With LDA, we obtain for the neutral point defect C_Al in P-Ti3AlC (35 atoms/cell) a DOS within ~0.4 eV of EF of 0.665 states/eV per atom. With MS2, we obtain for hP12-WB2 (P6_3/mmc, hexagonal) a DOS within ~0.4 eV of EF of 0.280 states/eV per atom. With rev-vdW-DF2, we obtain for LiTi3Se6 (P-3m1, trigonal) a DOS within ~0.4 eV of EF of 0.416 states/eV per atom. Calculations on the point defect Sb_Nb in HfNbO4 (P-4m2, tetragonal) (sublattice concentration 1/4) with PBEsol (remark: doubtful) yield a DOS within ~0.4 eV of EF of 0.298 states/eV per atom. Calculations on Ru3Ga4 (P-1, triclinic) with PBE yield a DOS within ~0.4 eV of EF of 0.713 states/eV per atom. Calculations on the point defect B_C in TiTaC2 (R-3m, rhombohedral) (sublattice concentration 1/14) with PBEsol yield a DOS within ~0.4 eV of EF of 0.287 states/eV per atom. Calculations on HfZrCo2Ni2Si4 (C2/m, monoclinic) with TPSS yield a DOS within ~0.4 eV of EF of 0.647 states/eV per atom. With PBEsol, we obtain for the point defect Cd_Al in Ti2GaAl (Pmmm, orthorhombic) (12.5% Cd doping) a DOS within ~0.4 eV of EF of 0.829 states/eV per atom. Calculations on the neutral point defect v_Nb in Ti2NbCN2 (P3m1, trigonal) (24 atoms/cell) with revTPSS yield a DOS within ~0.4 eV of EF of 0.337 states/eV per atom. With r2SCAN, we obtain for the (10-10) surface of WN (P63mc) (7.5 Å film) (remark: doubtful: the cells may differ in a second way, such as a distortion that only some of them made, so their differences needn't come from the stated change) a DOS within ~0.4 eV of EF of 0.523 states/eV per atom. Calculations on LiAg3 (P6_3/mmc, hexagonal) with PBEsol yield a DOS within ~0.4 eV of EF of 0.299 states/eV per atom. Calculations on the neutral point defect v_Ti (site 4 of 5) in Hf2Ti5IrSi8 (Pm, monoclinic) (32 atoms/cell) with r2SCAN+SOC yield a DOS within ~0.4 eV of EF of 0.407 states/eV per atom. With PW91, we obtain for YNi2B2C (I4/mmm, tetragonal) a DOS within ~0.4 eV of EF of 0.412 states/eV per atom. With r2SCAN, we obtain for V substituting for Ta in HfTa2C3 (C2/m) (1 in 10) a DOS within ~0.4 eV of EF of 0.286 states/eV per atom. Calculations on YAu4Ag (F-43m) with PBEsol yield a DOS within ~0.4 eV of EF of 0.478 states/eV per atom. With rev-vdW-DF2, we obtain for the point defect Se_Br in CrAsBr (P3m1, trigonal) (sublattice concentration 1/9) a DOS within ~0.4 eV of EF of 0.566 states/eV per atom, a degree of spin polarisation around EF of 59.29 %, a total spin moment per cell of 17.38 μB and a largest local magnetic moment (spin contribution) of 2.560 μB. Calculations on Zr substituting for Lu in B2 LuAu (Pm-3m) (12.5% Zr) with PW91 yield a DOS within ~0.4 eV of EF of 0.703 states/eV per atom. Calculations on the neutral point defect Al_Ru in RuCu2Al6 (P-3m1, trigonal) (36 atoms/cell) with PW91 yield a DOS within ~0.4 eV of EF of 0.343 states/eV per atom. With PBEsol, we obtain for PtIn2 (Fm-3m, cubic) a DOS within ~0.4 eV of EF of 0.376 states/eV per atom. Calculations on rock-salt TaC with TPSS yield a DOS within ~0.4 eV of EF of 0.305 states/eV per atom. With r2SCAN, we obtain for a neutral N vacancy (next to 6 Nb) in ZrNb3C2N2 (P3m1) (32-atom cell) a DOS within ~0.4 eV of EF of 0.354 states/eV per atom. With PBEsol, we obtain for the neutral point defect C_i in beta-TiCl3 (24 atoms/cell) a DOS within ~0.4 eV of EF of 0.363 states/eV per atom, a total spin moment per cell of 0.000 μB and a largest local magnetic moment (spin contribution) of 0.001 μB. With PBE, we obtain for a neutral Si vacancy (next to 4 C) in Sn2Si3C4Ge (P3m1) (40-atom cell) a DOS within ~0.4 eV of EF of 0.141 states/eV per atom. Calculations on B substituting for C in Fe3C (Pnma) (25% B) with r2SCAN yield a DOS within ~0.4 eV of EF of 0.546 states/eV per atom, a degree of spin polarisation around EF of -40.35 %, a total spin moment per cell of 28.11 μB and a largest local magnetic moment (spin contribution) of 2.637 μB. Calculations on Ta2NbVN4 (P3m1, trigonal) with PBE yield a DOS within ~0.4 eV of EF of 0.285 states/eV per atom. Calculations on Ti5C2N3 (I4/mmm, tetragonal) with PW91 yield a DOS within ~0.4 eV of EF of 0.333 states/eV per atom. Calculations on Ge4Si3C (P3m1, trigonal) with LDA yield a DOS within ~0.4 eV of EF of 0.101 states/eV per atom. With r2SCAN, we obtain for a neutral Al vacancy (next to 8 Al, 2 Ta and 2 Ti) in TiTaNbAl9 (Fmm2) (36-atom cell) a DOS within ~0.4 eV of EF of 0.357 states/eV per atom. Calculations on the neutral point defect v_C (site 1 of 3) in Hf5NbC6 (P-3m1, trigonal) (48 atoms/cell) with PBEsol yield a DOS within ~0.4 eV of EF of 0.232 states/eV per atom. With LDA, we obtain for the neutral point defect v_Ge (site 1 of 2) in R8 Ge (32 atoms/cell) a DOS within ~0.4 eV of EF of 0.257 states/eV per atom. With LDA, we obtain for the point defect Ta_W in MoW2N3 (R32, rhombohedral) (12.5% Ta doping) a DOS within ~0.4 eV of EF of 0.514 states/eV per atom. With PBEsol, we obtain for TaWMo2P4 (Amm2, orthorhombic) a DOS within ~0.4 eV of EF of 0.436 states/eV per atom, a shear modulus (VRH average) of 138.5 GPa, a Young's modulus (Voigt–Reuss–Hill average) of 347.4 GPa and a ν_VRH of 0.254.